Simulation summary

With DFT (r2SCAN), we obtain for ZnCu22Yb6 (space group Immm) a density ρ of 9.53 g/cm^3, a signed distance to the hull of all other phases (positive above) of 35 meV/atom, a cohesive energy (E_coh) of 3.58 eV/atom and a density of states at the Fermi energy of 0.54 per eV per atom. With DFT (r2SCAN), we obtain for Al4NiCa2Si2 (space group I4/mmm) a density ρ of 3.00 g/cm^3, a signed distance to the hull of all other phases (positive above) of -45 meV/atom, a cohesive energy (E_coh) of 4.14 eV/atom and a density of states at the Fermi energy of 0.32 per eV per atom. With r²SCAN+rVV10, we obtain for ReN2H (space group P63mc) a density ρ of 10.13 g/cm^3, a signed distance to the hull of all other phases (positive above) of 6 meV/atom and a cohesive energy (E_coh) of 5.26 eV/atom. With r²SCAN+rVV10, we obtain for Al16In15MoSb32 (space group P-42m) a density ρ of 5.04 g/cm^3, a signed distance to the hull of all other phases (positive above) of 50 meV/atom and a cohesive energy (E_coh) of 3.22 eV/atom. Calculations on Zn16PdY2 (space group R3m) with DFT (r2SCAN) yield a density ρ of 7.49 g/cm^3, a signed distance to the hull of all other phases (positive above) of -2 meV/atom, a cohesive energy (E_coh) of 2.21 eV/atom and a density of states at the Fermi energy of 0.33 per eV per atom. With DFT (r2SCAN), we obtain for Pd3Ni18Ta7 (space group Pmmn) a density ρ of 12.54 g/cm^3, a signed distance to the hull of all other phases (positive above) of 20 meV/atom, a cohesive energy (E_coh) of 5.76 eV/atom and a density of states at the Fermi energy of 0.36 per eV per atom. Calculations on Pd2Co2Ta3 (space group I4/mmm) with DFT (r2SCAN) yield a density ρ of 13.71 g/cm^3, a signed distance to the hull of all other phases (positive above) of 42 meV/atom, a cohesive energy (E_coh) of 6.20 eV/atom and a density of states at the Fermi energy of 0.37 per eV per atom. Calculations on AgTe5 (space group Cmcm) with r²SCAN+D4 yield a density ρ of 7.01 g/cm^3, a signed distance to the hull of all other phases (positive above) of 28 meV/atom and a density of states at the Fermi energy of 0.53 per eV per atom. Calculations on NiCu13O8 (space group Cm) with DFT (r2SCAN) yield a density ρ of 6.03 g/cm^3, a signed distance to the hull of all other phases (positive above) of 119 meV/atom, a cohesive energy (E_coh) of 4.02 eV/atom and a density of states at the Fermi energy of 0.26 per eV per atom. With DFT (r2SCAN), we obtain for Sr4Ca2Pb2Mg3NiW4O24 (space group P-1) a density ρ of 7.11 g/cm^3 and a cohesive energy (E_coh) of 5.85 eV/atom. With DFT (r2SCAN), we obtain for CoFeGe2 (space group P21) a density ρ of 8.67 g/cm^3, a signed distance to the hull of all other phases (positive above) of 151 meV/atom, a cohesive energy (E_coh) of 4.25 eV/atom and a density of states at the Fermi energy of 0.43 per eV per atom. Calculations on Sc11KSe16 (space group R-3m) with DFT (r2SCAN) yield a density ρ of 4.01 g/cm^3, a signed distance to the hull of all other phases (positive above) of 30 meV/atom, a cohesive energy (E_coh) of 4.98 eV/atom and a density of states at the Fermi energy of 0.23 per eV per atom. Calculations on Hf2CsTe4 (space group P2/m) with r²SCAN+rVV10 yield a density ρ of 6.32 g/cm^3, a signed distance to the hull of all other phases (positive above) of -7 meV/atom, a cohesive energy (E_coh) of 4.52 eV/atom and a density of states at the Fermi energy of 0.37 per eV per atom. With r²SCAN+U, we obtain for SnPbBaF6 (space group P4/nmm) a density ρ of 6.14 g/cm^3 and a signed distance to the hull of all other phases (positive above) of 3 meV/atom. Calculations on V12AuTm5K12Rb6O48 (space group C2/m) with DFT (r2SCAN) yield a density ρ of 4.13 g/cm^3 and a signed distance to the hull of all other phases (positive above) of 13 meV/atom. Calculations on Ag3YSi2O7 (space group P63/m) with DFT (r2SCAN) yield a density ρ of 5.36 g/cm^3, a signed distance to the hull of all other phases (positive above) of 24 meV/atom and a cohesive energy (E_coh) of 5.44 eV/atom. With DFT (r2SCAN), we obtain for V2ScO4 (space group Fd-3m) a density ρ of 4.44 g/cm^3, a signed distance to the hull of all other phases (positive above) of 34 meV/atom, a cohesive energy (E_coh) of 6.48 eV/atom and a density of states at the Fermi energy of 0.15 per eV per atom. With DFT (r2SCAN), we obtain for NiPt3Al6 (space group P3m1) a density ρ of 8.70 g/cm^3, a signed distance to the hull of all other phases (positive above) of 9 meV/atom, a cohesive energy (E_coh) of 5.29 eV/atom and a density of states at the Fermi energy of 0.18 per eV per atom. Calculations on WTaHf3Si3N (space group P-31m) with DFT (r2SCAN) yield a density ρ of 12.28 g/cm^3, a signed distance to the hull of all other phases (positive above) of -16 meV/atom, a cohesive energy (E_coh) of 6.99 eV/atom and a density of states at the Fermi energy of 0.51 per eV per atom. Calculations on Pt2Ni (space group P63/mmc) with DFT (r2SCAN) yield a density ρ of 17.55 g/cm^3, a signed distance to the hull of all other phases (positive above) of 76 meV/atom, a cohesive energy (E_coh) of 5.40 eV/atom and a density of states at the Fermi energy of 0.81 per eV per atom. With r²SCAN+rVV10, we obtain for BiNa2SbSe4 (space group Imma) a density ρ of 5.58 g/cm^3, a signed distance to the hull of all other phases (positive above) of 15 meV/atom and a cohesive energy (E_coh) of 3.09 eV/atom. Calculations on NbZnLi5N4 (space group Pmmn) with DFT (r2SCAN) yield a density ρ of 3.69 g/cm^3, a signed distance to the hull of all other phases (positive above) of -47 meV/atom and a cohesive energy (E_coh) of 4.02 eV/atom. With r²SCAN+rVV10, we obtain for NbTaNa2Te4 (space group P-6m2) a density ρ of 6.91 g/cm^3, a signed distance to the hull of all other phases (positive above) of 26 meV/atom and a cohesive energy (E_coh) of 4.12 eV/atom. Measurements on IrSb3 (Im-3) find a density of 9.35 g/cm³ (skutterudite, 298 K, X-ray density). Calculations on skutterudite iridium triantimonide with r²SCAN+rVV10 yield a density ρ of 9.22 g/cm^3, a signed distance to the hull of all other phases (positive above) of -64 meV/atom and a cohesive energy (E_coh) of 4.38 eV/atom. With DFT-PBEsol, we obtain for Cs3Y4Cu6O4I13 (space group Pmma) a density ρ of 5.28 g/cm^3. With DFT (r2SCAN), we obtain for TaAuO2F2 (space group Cmmm) a density ρ of 7.85 g/cm^3, a signed distance to the hull of all other phases (positive above) of 176 meV/atom and a cohesive energy (E_coh) of 5.50 eV/atom. With r²SCAN+rVV10, we obtain for Th4Ge3Bi (space group Pmmm) a density ρ of 9.53 g/cm^3, a signed distance to the hull of all other phases (positive above) of 27 meV/atom, a cohesive energy (E_coh) of 5.89 eV/atom and a density of states at the Fermi energy of 0.40 per eV per atom. Calculations on GeSi6N4 (space group P21) with DFT (r2SCAN) yield a density ρ of 3.11 g/cm^3, a signed distance to the hull of all other phases (positive above) of 153 meV/atom and a cohesive energy (E_coh) of 5.30 eV/atom. With DFT (r2SCAN), we obtain for LiMg9Zr10N20 (space group I-4) a density ρ of 5.15 g/cm^3, a signed distance to the hull of all other phases (positive above) of 32 meV/atom, a cohesive energy (E_coh) of 5.80 eV/atom and a density of states at the Fermi energy of 0.17 per eV per atom. Calculations on Nb3Ag (space group C2/m) with DFT (r2SCAN) yield a density ρ of 8.99 g/cm^3, a signed distance to the hull of all other phases (positive above) of 21 meV/atom, a cohesive energy (E_coh) of 5.52 eV/atom and a density of states at the Fermi energy of 1.11 per eV per atom. With DFT (r2SCAN), we obtain for Al5Ti2Ge (space group P-4m2) a density ρ of 4.07 g/cm^3, a signed distance to the hull of all other phases (positive above) of 1 meV/atom, a cohesive energy (E_coh) of 4.32 eV/atom and a density of states at the Fermi energy of 0.26 per eV per atom. With DFT (r2SCAN), we obtain for Al2In2Ti6N3 (space group R-3m) a density ρ of 5.49 g/cm^3, a cohesive energy (E_coh) of 5.31 eV/atom and a density of states at the Fermi energy of 0.387 per eV per atom.